{"formula": "NbTi₃Si₈", "sg": "Cm", "xc": "PBE", "formation energy [eV/atom]": -0.53}